Computed values

Formula	Symmetry	Functional	Electronic DOS in a window of about ±0.2 eV centered on the Fermi energy [states/eV per atom]
Ni3Sc2Y	P4/mmm	r²SCAN	0.651